DFT results

crystal, symmetry, method, result
In5AlP4Bi2, No. 156, r2SCAN+D4, formation enthalpy -0.2 eV per atom
Sr4CdO5, I4/mmm, DFT (r2SCAN), frequency of the lowest Γ-point optical mode (negative values denote imaginary frequencies) -60.15 cm^-1; ε∞ (isotropic average) 3.941; n∞ (orientational average) 1.985; birefringence n∥ − n⊥ relative to the optic axis -0.007